DFT results

| crystal | system | theory | remark | mean absolute ¹⁷O NQCC (C_Q) over all O nuclei [MHz] | mean absolute ¹⁷O C_Q of the 37 OM3 sites (M = metal) [MHz] | mean absolute ¹⁷O C_Q of the 47 OM4 sites (M = metal) [MHz] |
|---|---|---|---|---|---|---|
| amorphous Ga-Zn oxide (Ga:Zn = 1:2) | 84 O atoms, defect-free, quenched sample 3 | LAK on r2SCAN geometries | such values missed their lab check; a learned potential made the glass | 3.43 | 4.49 | 2.60 |